Simulation summary

Within optB86b-vdW, In3AlPAs3 in P3m1, #156 (remark: doubtful: it includes the strain energy of another functional's geometry) is found to have a formation enthalpy of -0.23 eV per atom.
Within HSE06, Mg2PbHg3Se3Te3 in Cm, #8 is found to have a formation enthalpy of -0.63 eV per atom.
Ba2SH2 in P-3m1 was studied in PBEsol, where its formation enthalpy equals -1.15 eV per atom.
Within SevenNet-0+D3(BJ) (machine-learned potential), RhAlCl6 in C2 is found to have a formation enthalpy of -1.23 eV per atom.
Co3AsTe4 in I-42m, #121 was studied in PET-OMat-S (machine-learned potential), where its formation enthalpy equals 0.15 eV per atom.
Within PBEsol, Fr2Mn2Br5Cl in Amm2 (remark: not the ground state) is found to have a formation enthalpy of -1.33 eV per atom.
CsMg4P2As in P4/mmm, #123 was studied in PBEsol+D3(BJ), where its formation enthalpy equals -0.65 eV per atom.
TaRhPt2 in P4/mmm, #123 was studied in HSE06 (remark: doubtful: it includes the strain energy of another functional's geometry), where its formation enthalpy equals -0.85 eV per atom.
MgHg4Se2Te3 in I-4m2 was studied in HSE06, where its formation enthalpy equals -0.50 eV per atom.
Within MS1, Au4In2Sn3BiSb2 in I-42m, #121 is found to have a formation enthalpy of -0.17 eV per atom.
Within MACE-MPA-0+D3(BJ) (machine-learned potential), TaS2IBr in P-1 is found to have a formation enthalpy of -0.93 eV per atom.
CdSn2As2 in R-3m, #166 was studied in rVV10, where its formation enthalpy equals -0.06 eV per atom.
Ca2Cu2SbAs in Imma was studied in r²SCAN+SOC, where its formation enthalpy equals -0.78 eV per atom.
Within HSE06, Ca3Mg3Ag5Au in Cm, #8 is found to have a formation enthalpy of -0.30 eV per atom.
Within rMS-RPBEl, BaMoBiO6 in P312 is found to have a formation enthalpy of -1.72 eV per atom.
AgCuCdGeSe4 in I-4, #82 was studied in vdW-DF2, where its formation enthalpy equals -0.33 eV per atom.
Nb2AuC in R-3m was studied in r²SCAN, where its formation enthalpy equals -0.50 eV per atom.
MgBeZn2Se4 in R3m was studied in PET-OMAD-S (machine-learned potential), where its formation enthalpy equals -0.79 eV per atom.
Nb3MoCN2 in Imm2, #44 was studied in r²SCAN, where its formation enthalpy equals -0.82 eV per atom.
Heusler TiFe2Sn was studied in RPA@r²SCAN, where its formation enthalpy equals -0.29 eV per atom.
CaPN in P2_1/m, #11 was studied in HSE06, where its formation enthalpy equals -0.86 eV per atom.
Within r²SCAN, InAlO3 in Pm-3m is found to have a formation enthalpy of -2.08 eV per atom.
Ca4Au4Bi3As in Imm2, #44 was studied in vdW-DF3-opt2, where its formation enthalpy equals -0.71 eV per atom.
Within LDA, Sn4STe3 in R-3m, #166 is found to have a formation enthalpy of -0.29 eV per atom.
Ti2MoAu in Ama2, #40 was studied in HSE06 (remark: doubtful: it includes the strain energy of another functional's geometry), where its formation enthalpy equals -0.24 eV per atom.
Pb2AsI in R3m was studied in PBEsol, where its formation enthalpy equals -0.32 eV per atom.
Fr3Cs3H2Br4 in C2/m, #12 was studied in PBEsol, where its formation enthalpy equals -1.28 eV per atom.
Within LDA, Y2GaAl in Fm-3m is found to have a formation enthalpy of -0.54 eV per atom.
Tl2PtF6 in Fm-3m, #225 was studied in HSE06, where its formation enthalpy equals -1.75 eV per atom.
Within HSE06, V3Ta2WC6 in P4mm, #99 is found to have a formation enthalpy of -0.45 eV per atom.
Within LDA, Zr2PdN in R-3m, #166 is found to have a formation enthalpy of -1.28 eV per atom.
Within MS-B86bl, Sn9Si in R3m (remark: doubtful: it includes the strain energy of another functional's geometry) is found to have a formation enthalpy of 0.07 eV per atom.